Computed values

When H interstitial in amorphous In-Sn-Zn-O (In:Sn:Zn = 3:1:2) (N = 145 atoms, sample 4, E$_{F}$ − E$_{CBM}$ = 0, with respect to ½H$_{2}$) is calculated with HISS (remark: a learned potential made the glass; not checked against measurements), the formation energy of the energetically most favourable site, charge +1 is -0.83 eV, the energy of formation at the most favourable site (charge -1, only the hydride included at -1) is 0.71 eV and the formation energy of a hydroxyl with two nearby trapped electrons at the most stable site in charge state -1 is -0.36 eV.

We ran r2SCAN+rVV10//rev-vdW-DF2 on CH$_{3}$Br on the mixed aluminum/scandium-terminated Al$_{3}$Sc (111) surface (remark: the same calculation in rev-vdW-DF2 missed its lab check) and found that its chemisorption or physisorption energy (negative if bound) is -0.68 eV and its formation energy relative to CH$_{4}$(g), HBr(g) and H$_{2}$(g) is 0.16 eV.